Sc$_{2}$Ge$_{2}$Te$_{5}$ in P-3m1, #164, +1% biaxial strain in the (11-20) plane by r2SCAN+rVV10 -> energy relative to the unstrained cell 1.201 meV/atom, mean in-plane stress, positive in tension 0.715 GPa
Pd$_{4}$LaGd in F-43m, #216, -1% biaxial strain in the (001) plane by PET-OMat-S (machine-learned potential) -> energy relative to the unstrained cell 1.439 meV/atom, mean in-plane stress, positive in tension -1.195 GPa
HfMoNi in Imma, -1.5% biaxial strain in the (001) plane, other dimensions held by SevenNet-0 (machine-learned potential) -> energy relative to the unstrained cell 8.926 meV/atom, mean in-plane stress, positive in tension -6.092 GPa
rhombohedral yttrium oxide fluoride in R-3m, #166, +2.4% biaxial strain in the (0001) plane by PET-MAD-S 1.6 (machine-learned potential) -> energy relative to the unstrained cell 10.28 meV/atom, mean in-plane stress, positive in tension 4.968 GPa
Co$_{2}$VTiSi$_{2}$ in P2$_{1}$/m, #11, +2% biaxial strain in the (001) plane, other dimensions held by MACE-MPA-0 (machine-learned potential) -> energy relative to the unstrained cell 12.28 meV/atom, mean in-plane stress, positive in tension 7.441 GPa
CdHgSe2 in P3m1, -1.2% uniaxial strain along [1-100] by Stillinger-Weber (force field) -> energy relative to the unstrained cell 0.855 meV/atom, uniaxial stress, positive in tension -0.814 GPa
famatinite-type Cu$_{3}$AsSe$_{4}$, +2% biaxial strain in the (001) plane by PET-OMat-S (machine-learned potential) -> energy relative to the unstrained cell 3.776 meV/atom, mean in-plane stress, positive in tension 1.358 GPa
α-elemental tin in Fd-3m, #227, +0.8% uniaxial strain along [001] by PET-OMAD-S (machine-learned potential) -> energy relative to the unstrained cell 0.258 meV/atom, uniaxial stress, positive in tension 0.301 GPa
BiSrBa in Imm2, #44, -1.2% biaxial strain in the (100) plane by DFT (PBE) -> energy relative to the unstrained cell 2.711 meV/atom, mean in-plane stress, positive in tension -0.756 GPa
KMgSb in P4/nmm, -2% biaxial strain in the (001) plane by DFT-LDA -> energy relative to the unstrained cell 4.581 meV/atom, mean in-plane stress, positive in tension -1.266 GPa
Ta$_{2}$LiKO$_{6}$ in C2, #5, +1% biaxial strain in the (010) plane by DFT (PBEsol) -> energy relative to the unstrained cell 0.967 meV/atom, mean in-plane stress, positive in tension 1.379 GPa
cubic BaZrO3 in Pm-3m, +1.6% uniaxial strain along [111] by DFT-LDA -> energy relative to the unstrained cell 2.476 meV/atom, uniaxial stress, positive in tension 3.582 GPa
CuCo in P-6m2, #187, +1.6% biaxial strain in the (10-10) plane, other dimensions held by MEAM (force field) -> energy relative to the unstrained cell 7.682 meV/atom, mean in-plane stress, positive in tension 6.334 GPa
Sn4S2SeTe in C2/m, +0.5% biaxial strain in the (100) plane by DFT (PBEsol) -> energy relative to the unstrained cell 0.209 meV/atom, mean in-plane stress, positive in tension 0.356 GPa
alpha-gallium(III) nitride, +1% biaxial strain in the (0001) plane by Tersoff (force field) -> energy relative to the unstrained cell 2.958 meV/atom, mean in-plane stress, positive in tension 4.117 GPa
PdRuGe$_{2}$ in Pmn2$_{1}$, #31, +1.5% biaxial strain in the (100) plane, other dimensions held by r2SCAN meta-GGA -> energy relative to the unstrained cell 8.787 meV/atom, mean in-plane stress, positive in tension 6.125 GPa
YAlO$_{3}$ (yttrium monoaluminate) in Imma, #74, +0.75% uniaxial strain along [001] by SevenNet-0 (machine-learned potential) -> energy relative to the unstrained cell 0.560 meV/atom, uniaxial stress, positive in tension 2.266 GPa
NbBa$_{2}$ScO$_{6}$ in P4/mmm, #123, +1.5% biaxial strain in the (001) plane by DFT (PBEsol) -> energy relative to the unstrained cell 6.188 meV/atom, mean in-plane stress, positive in tension 4.867 GPa
cubic indium(III) phosphide in F-43m, #216, -1.5% biaxial strain in the (001) plane by PBE+D3(BJ) -> energy relative to the unstrained cell 3.168 meV/atom, mean in-plane stress, positive in tension -1.335 GPa
Mg$_{2}$HgCdSe$_{4}$ in Pmm2, #25, +4.5% shear strain between [010] and [100] by DFT (PBE) -> energy relative to the unstrained cell 1.638 meV/atom, shear stress 0.410 GPa
ZrMoN2 in P-3m1, +0.5% biaxial strain in the (0001) plane by SevenNet-0 (machine-learned potential) -> energy relative to the unstrained cell 0.760 meV/atom, mean in-plane stress, positive in tension 2.195 GPa
In$_{2}$Na$_{2}$GeS$_{6}$ in Cc, #9, +1.6% uniaxial strain along [001], other dimensions held by PET-MAD-S 1.6 (machine-learned potential) -> energy relative to the unstrained cell 0.956 meV/atom, uniaxial stress, positive in tension 0.749 GPa
Bi2S3 in Pnma, +2% uniaxial strain along [010], other dimensions held by PET-MAD-S 1.6+D3(BJ) (machine-learned potential) -> energy relative to the unstrained cell 2.508 meV/atom, uniaxial stress, positive in tension 1.569 GPa
SnSiO$_{4}$ in Cmmm, #65, +6.75% shear strain between [100] and [010] by PET-OMat-S (machine-learned potential) -> energy relative to the unstrained cell 9.949 meV/atom, shear stress 4.597 GPa
W2Mo2SeS7 in Cm, +1% biaxial strain in the (100) plane by PBE+D3(BJ) -> energy relative to the unstrained cell 2.804 meV/atom, mean in-plane stress, positive in tension 2.728 GPa
rock-salt scandium mononitride, +3% biaxial strain in the (111) plane by DFT (PBE) -> energy relative to the unstrained cell 28.07 meV/atom, mean in-plane stress, positive in tension 12.62 GPa
corundum-type Mg4Ta2O9 in P-3c1, +2.4% biaxial strain in the (11-20) plane, other dimensions held by DFT (PBEsol) -> energy relative to the unstrained cell 12.62 meV/atom, mean in-plane stress, positive in tension 7.832 GPa
MnZnTe$_{2}$ in Pmmm, #47, +0.75% biaxial strain in the (010) plane by SevenNet-l3i5 (machine-learned potential) -> energy relative to the unstrained cell 0.714 meV/atom, mean in-plane stress, positive in tension 0.637 GPa
ScAlO$_{3}$ (scandium orthoaluminate) in R3c, #161, +1.6% biaxial strain in the (0001) plane by DFT (PBEsol) -> energy relative to the unstrained cell 7.144 meV/atom, mean in-plane stress, positive in tension 7.364 GPa
Sn$_{3}$Ag$_{12}$Sb in Pmm2, #25, +1% uniaxial strain along [100] by PET-OMat-S (machine-learned potential) -> energy relative to the unstrained cell 0.302 meV/atom, uniaxial stress, positive in tension 0.477 GPa
Bi$_{4}$Cd$_{4}$CaSr in P2/m, #10, +1.5% biaxial strain in the (001) plane by PET-MAD-S 1.6 (machine-learned potential) -> energy relative to the unstrained cell 2.946 meV/atom, mean in-plane stress, positive in tension 0.970 GPa
cubic CsO$_{4}$Cl in F-43m, #216, +2.4% biaxial strain in the (001) plane, other dimensions held by PW91 -> energy relative to the unstrained cell 2.071 meV/atom, mean in-plane stress, positive in tension 0.602 GPa